Computed values

| Compound | Space group | Theory | Total magnetic moment per atom [μB per atom] |
|---|---|---|---|
| LaVSn2O7 | Cmme | r2SCAN | 0.00 |